Simulation summary

[r²SCAN] CoNi₃Cu₄ (Cmm2): E_form = 0.09 eV/atom
[r²SCAN-L] Au₃InSn₃ (R-3) (remark: doubtful: it includes the strain energy of another functional's geometry): E_form = -0.04 eV/atom
[HSE06] Ta6W5Nb (Immm): E_form = -0.07 eV/atom
[PBEsol] Rh₃PO₇ (R3m) (remark: doubtful): E_form = -0.96 eV/atom
[TPSS] NaAc₂OsSe₆ (Fm-3m) (remark: doubtful: it includes the strain energy of another functional's geometry): E_form = -0.95 eV/atom
[PBEsol] Mn₄C₃O (R-3m): E_form = -0.22 eV/atom
[MACE-MPA-0 (machine-learned potential)] W₄Mo₃ (I4/mmm): E_form = 0.00 eV/atom
[r²SCAN+rVV10] Mn₇Al₂O₆ (C2/m) (remark: doubtful: it includes the strain energy of another functional's geometry): E_form = -1.44 eV/atom
[LDA] V₃Cr₃Ge₂ (R32) (remark: doubtful: it includes the strain energy of another functional's geometry): E_form = -0.33 eV/atom
[vdW-DF3-opt1] BaSrZn₆In (P-3m1), P-3m1 configuration, 100% heteroatomic pairs (remark: doubtful: it includes the strain energy of another functional's geometry): E_form = -0.23 eV/atom
[PBEsol] RuPdSi₄ (R-3m): E_form = -0.34 eV/atom
[PET-OMat-S (machine-learned potential)] Pt₂CoAl₂ (I4/mmm): E_form = -0.57 eV/atom
[SCAN] CsLuCdS3 (Cmcm): E_form = -1.63 eV/atom
[r²SCAN+D3(BJ)] RbMg₄Bi₃ (P4/mmm) (remark: doubtful: it includes the strain energy of another functional's geometry): E_form = -0.44 eV/atom
[r²SCAN+D3(BJ)] BSF (Amm2): E_form = -1.57 eV/atom
[OFR2] NbMoC₂ (P-6) (remark: doubtful: it includes the strain energy of another functional's geometry): E_form = -0.27 eV/atom